Gd2YH4 [No. 164] was studied in DFT (r2SCAN), where its magnetization M equals 0.00 Bohr magnetons per atom. Within r²SCAN+rVV10, Tl2CuAu3Se3 [P2/c] is found to have a magnetization M of 0.00 Bohr magnetons per atom. Th3MgRh2Pb3 [No. 186] was studied in DFT (r2SCAN), where its magnetization M equals 0.00 Bohr magnetons per atom. Ga2CrS4 [No. 12] was studied in r²SCAN+rVV10, where its magnetization M equals 0.00 Bohr magnetons per atom. Within DFT (r2SCAN), KNaPdTe2 [No. 44] is found to have a magnetization M of 0.00 Bohr magnetons per atom. Within DFT (r2SCAN), ZrZn2 [No. 194] is found to have a magnetization M of 0.00 Bohr magnetons per atom. Measurements on ZrZn2 (Fd-3m) find a saturation moment per atom of 0.04 μB (ground state). LiBe2AlS4 [No. 31] was studied in DFT-PBE, where its magnetization M equals 0.00 Bohr magnetons per atom. Mn4Al4C [No. 139] was studied in DFT-PBE, where its magnetization M equals 0.77 Bohr magnetons per atom. Sc3PS3 [No. 47] was studied in r²SCAN+rVV10, where its magnetization M equals 0.00 Bohr magnetons per atom. Within DFT-PBE, Li3Fe2O8 [C2] is found to have a magnetization M of 0.23 Bohr magnetons per atom. ZrRhP [Pnma] was studied in DFT (r2SCAN), where its magnetization M equals 0.00 Bohr magnetons per atom. Within r²SCAN+rVV10, Ba2SrBN3 [No. 123] is found to have a magnetization M of 0.00 Bohr magnetons per atom. SrSi(BO3)2 [No. 148] was studied in DFT-PBE, where its magnetization M equals 0.00 Bohr magnetons per atom. Within DFT (r2SCAN), Bi5Cu4S10 [C2/m] is found to have a magnetization M of 0.00 Bohr magnetons per atom. Within DFT (r2SCAN), V6SbTe [Pm-3] is found to have a magnetization M of 0.00 Bohr magnetons per atom. Within DFT (r2SCAN), Sr2CaRhO6 [P21/c] is found to have a magnetization M of 0.00 Bohr magnetons per atom. Within HSEsol, KZn4P3 [No. 166] is found to have a magnetization M of 0.00 Bohr magnetons per atom. FeO2H [No. 58] was studied in DFT-PBE, where its magnetization M equals 0.00 Bohr magnetons per atom. Within DFT (r2SCAN), Ti2NbGa [I4/mmm] is found to have a magnetization M of 0.00 Bohr magnetons per atom. Within DFT (r2SCAN), orthorhombic perovskite YbCrO3 is found to have a magnetization M of 0.00 Bohr magnetons per atom. VB [No. 225] was studied in DFT-PBE, where its magnetization M equals 0.00 Bohr magnetons per atom. Within DFT-PBE, TlBr [No. 129] is found to have a magnetization M of 0.00 Bohr magnetons per atom. MgAl2O4 [Cmcm] was studied in DFT (r2SCAN), where its magnetization M equals 0.00 Bohr magnetons per atom. Within DFT (r2SCAN), ScBO3 [No. 155] is found to have a magnetization M of 0.00 Bohr magnetons per atom.